PBEsol run on tetragonal PtTiGe (space group #131) finished: electronic DOS in a window of about ±0.4 eV centered on the Fermi energy = 0.850 states/eV per atom, relative energy E_rel (reference: F-43m ordering) = 316.2 meV/atom
SevenNet-0+D3(BJ) (machine-learned potential) run on monoclinic V2Cu6S4TeSe3 (space group #8), ε_biax = +1% in the (001) plane, all other strains zero finished: strain energy = 1.239 meV/atom, ⟨σ∥⟩ (tension positive) = 0.959 GPa
LDA run on orthorhombic AlCuAg (space group #74) finished: electronic DOS in a window of about ±0.2 eV centered on the Fermi energy = 0.204 states/eV per atom
PBEsol+D3(BJ) run on triclinic C4H12F4O2Se2Sn2 (space group #2), at 4 GPa finished: computed direct band gap = 3.552 eV